First-principles data

According to DFT-LDA, CrSn4 (Im-3m) has a density of states N(E) averaged over approximately EF ± 0.2 eV of 0.599 states/eV per atom, a spin polarisation of the electronic states near the Fermi level of 33.41 % and a maximum site-projected spin moment of 2.651 Bohr magnetons.
At the mBEEF level, MoSi2-type Au2Al (I4/mmm) (+2% biaxial strain in the (110) plane) shows a density of states N(E) averaged over approximately EF ± 0.2 eV of 0.222 states/eV per atom, a Fermi velocity averaged over the Fermi surface of 12.14 10⁵ m/s and an average in-plane stress (tensile positive) of 3.314 GPa.
At the r2SCAN meta-GGA level, RbRaF6 (Pm-3, no. 200) shows a density of states N(E) averaged over approximately EF ± 0.2 eV of 1.355 states/eV per atom.
At the r2SCAN meta-GGA level, W2PtPd3 (Pmm2) (on the lattice of Nb2PtPd3) shows a density of states N(E) averaged over approximately EF ± 0.2 eV of 0.556 states/eV per atom.
At the HSE12+SOC level, SnSbTe3 (P21/m, no. 11) (lattice fixed to that of GeSbTe3) (remark: doubtful) shows a density of states N(E) averaged over approximately EF ± 0.2 eV of 0.340 states/eV per atom.
At the DFT (PBEsol) level, CaAl2SiSn (P3m1, no. 156) shows a density of states N(E) averaged over approximately EF ± 0.2 eV of 0.211 states/eV per atom, a Hill-averaged shear modulus GH of 24.67 GPa, an E_VRH of 64.37 GPa, an elastic constant C11 of 97.56 GPa, an elastic constant C12 of 48.93 GPa and an elastic constant C13 of 31.99 GPa.
According to vdW-DF, Mg3Ca (Fm-3m, no. 225) has a density of states N(E) averaged over approximately EF ± 0.2 eV of 0.592 states/eV per atom and a Fermi velocity averaged over the Fermi surface of 6.503 10⁵ m/s.
At the r2SCAN+D3(BJ) level, Ag2ZnIn (I-4m2, no. 119) shows a density of states N(E) averaged over approximately EF ± 0.2 eV of 0.287 states/eV per atom and a Fermi velocity averaged over the Fermi surface of 10.08 10⁵ m/s.
According to TM, MgNiCuZn (F-43m, no. 216) (P = 7.5 GPa) has a density of states N(E) averaged over approximately EF ± 0.2 eV of 0.398 states/eV per atom and a Fermi velocity averaged over the Fermi surface of 8.016 10⁵ m/s.
At the r2SCAN meta-GGA level, MgRu2B2 (P4/mbm, no. 127) shows a density of states N(E) averaged over approximately EF ± 0.2 eV of 0.378 states/eV per atom.
According to r2SCAN+SOC, SrCaAg2Ga2 (P-3m1, no. 164) has a density of states N(E) averaged over approximately EF ± 0.2 eV of 0.615 states/eV per atom.
At the WC level, HfNb2VN4 (P3m1, no. 156) shows a density of states N(E) averaged over approximately EF ± 0.2 eV of 0.247 states/eV per atom.
According to DFT (PBEsol), VNbMoP3 (R3, no. 146) (under biaxial strain of +0.8% in the (0001) plane) has a density of states N(E) averaged over approximately EF ± 0.2 eV of 0.484 states/eV per atom, an energy difference ΔE with respect to the unstrained lattice of 1.400 meV/atom and an average in-plane stress (tensile positive) of 2.133 GPa.
According to DFT-LDA, La2Ag2SiGa (P3m1, no. 156) has a density of states N(E) averaged over approximately EF ± 0.2 eV of 0.801 states/eV per atom.
According to r2SCAN meta-GGA, Ti2PtRhCu2Al2 (P-4m2, no. 115) (remark: doubtful: the average over energy may be far from the value at the Fermi level itself, and can even change the other way) has a density of states N(E) averaged over approximately EF ± 0.2 eV of 0.620 states/eV per atom.
According to r2SCAN+rVV10, Cu2NiSiS3Te (Cm, no. 8) has a density of states N(E) averaged over approximately EF ± 0.2 eV of 0.316 states/eV per atom, a spin polarisation of the electronic states near the Fermi level of -72.35 % and a maximum site-projected spin moment of 1.187 Bohr magnetons.
According to WC, Ti2TaZrN4 (I4/mmm, no. 139) has a density of states N(E) averaged over approximately EF ± 0.2 eV of 0.420 states/eV per atom.
According to HSE06 hybrid DFT, MnIrPtAl (F-43m, no. 216) has a density of states N(E) averaged over approximately EF ± 0.2 eV of 0.198 states/eV per atom, a spin polarisation of the electronic states near the Fermi level of 80.19 % and a maximum site-projected spin moment of 4.202 Bohr magnetons.
According to r2SCAN meta-GGA, Ag4Pd2GaAl (P-6m2) has a density of states N(E) averaged over approximately EF ± 0.2 eV of 0.374 states/eV per atom.
According to AM05, PtPd (I41/amd) has a density of states N(E) averaged over approximately EF ± 0.2 eV of 1.906 states/eV per atom, a Fermi velocity averaged over the Fermi surface of 2.918 10⁵ m/s and a total energy with respect to the CuPt structure type of 14.40 meV/atom.
At the HSE12s level, In7Sn2 (P-31m) (+1.6% biaxial strain in the (11-20) plane) shows a density of states N(E) averaged over approximately EF ± 0.2 eV of 0.415 states/eV per atom, an energy difference ΔE with respect to the unstrained lattice of 2.982 meV/atom and an average in-plane stress (tensile positive) of 1.186 GPa.
According to r2SCAN meta-GGA, ScIr2Al3 (P6/mmm, no. 191) (lattice fixed to that of YIr2Al3) has a density of states N(E) averaged over approximately EF ± 0.2 eV of 0.539 states/eV per atom, an intraband plasma frequency ωp (isotropic average) of 5.019 eV, a Drude plasma frequency for light polarized in the basal plane of 3.767 eV, an unscreened plasma frequency along c of 6.870 eV, a direction-averaged ρλ of 12.15 10⁻¹⁶ Ω m² and a ρ0λ within the basal plane of 15.30 10⁻¹⁶ Ω m².
At the HSE06 hybrid DFT level, Ag4SrSb2 (R-3m) shows a density of states N(E) averaged over approximately EF ± 0.2 eV of 0.097 states/eV per atom.
According to DFT (PBEsol), AlPN2 (P-4m2, no. 115) (lattice fixed to that of AlBN2) has a density of states N(E) averaged over approximately EF ± 0.2 eV of 0.336 states/eV per atom.